Q: What does HSE06 on r2SCAN+rVV10 geometries give for P42/nmc ZrO2 containing 3.12 cation% Y, 3.12 cation% Sc and compensating vacancies on 1.56% of O sites (unstressed, disorder represented by a single Zr30YScO63 quasirandom cell) (remark: not checked against measurements)?
A: The ΔE_HOMO relative to the polar Pca2_1 phase, aligned at the anions is -0.13 eV and the conduction band minimum relative to that of the polar Pca21 phase (aligned at the anions) is 0.55 eV.

Task: estimate the HSE06 on r2SCAN+rVV10 geometries result for tetragonal (P42/nmc) Hf0.5Zr0.5O2 with Ni on 9.38% of the cation sites and compensating vacancies on 4.69% of the O sites (stress-free, one quasi-random Zr15Hf14Ni3O61 cell) (remark: not checked against measurements; the tetragonal cell is distorted, and is tetragonal only on average).
Answer: ΔE_HOMO relative to the polar Pca2_1 phase, aligned at the anions -0.01 eV and conduction band minimum relative to that of the polar Pca21 phase (aligned at the anions) 0.83 eV

Task: estimate the HSE06 on r2SCAN+rVV10 geometries result for t-phase ZrO2 (P42/nmc) with 6.25% Ca (cation-site basis) and 3.12% compensating O vacancies (O-site basis) (unstressed, disorder represented by a single Zr30Ca2O62 quasirandom cell) (remark: not checked against measurements; the polar phase is strongly distorted).
Answer: ΔE_HOMO relative to the polar Pca2_1 phase, aligned at the anions -0.13 eV and conduction band minimum relative to that of the polar Pca21 phase (aligned at the anions) 0.14 eV

Q: What does HSE06 on r2SCAN+rVV10 geometries give for antipolar orthorhombic Pbca ZrO2 with cation fractions of 3.12% gallium and 3.12% niobium (unstressed, disorder represented by a single Zr30GaNbO64 quasirandom cell) (remark: not checked against measurements)?
A: The ΔE_HOMO relative to the polar Pca2_1 phase, aligned at the anions is -0.09 eV and the conduction band minimum relative to that of the polar Pca21 phase (aligned at the anions) is -0.02 eV.